Simulation summary

[GGA-PBEsol] SiO₂(101) (α-cristobalite, 4.9 single silanols/nm²), band of the Si-O stretch of O bonded to Hf and Si (mixed with the Hf-O stretch of O bonded to Hf and Si; motion of the slab's own bonds; one mode per cell) at the reacting site after the step O-H* + HfCp(NMe2)3 → O-Hf(C5H5)(NMe2)2* + HNMe2, 1.6 nm² cell (remark: not checked against measurements; the product may have lower forms; rough, from few k-points): infrared intensity (per cell, summed over both in-plane directions) = 250 km/mol
[GGA-PBEsol] otherwise adsorbate-free Si(001)(2×1), band of the wag of SiH2 bonded to two Si (one mode per cell) at the reacting site before the step SiH2* → Si* + H2(g) (bridging the two atoms of one dimer (Si and Si)), 2.4 nm² cell (remark: not checked against measurements): infrared intensity (per cell, field normal to the surface) = 0.0 km/mol